compound; symmetry; system; theory; remark; result
wolframite-type O4ScTa; -; Ir replacing Ta, 25% Ir doping; r²SCANh; -; "calculated largest gap near E_F 2.016 eV; calculated energy separation between the highest filled and lowest empty states 1.085 eV; net μ_spin per cell 2 Bohr magnetons; maximum spin magnetic moment on a single atom 0.963 Bohr magnetons"
Al3In4P5Sb2; Cm; neutral Al monovacancy (site 3 of 3), simulation box of 42 atoms; M06-SX; doubtful; "calculated largest gap near E_F 0.632 eV; net μ_spin per cell 1 Bohr magnetons"
CdZnTe2; P3m1; -; HSE06; -; "calculated largest gap near E_F 1.615 eV; calculated energy separation between the highest filled and lowest empty states 1.615 eV"
copper tin chloride (Cu2SnCl6); R3; Ag replacing Cu (site 2 of 2), 1 in every 8 substituted; LDA; -; "calculated largest gap near E_F 1.964 eV; calculated energy separation between the highest filled and lowest empty states 0.596 eV"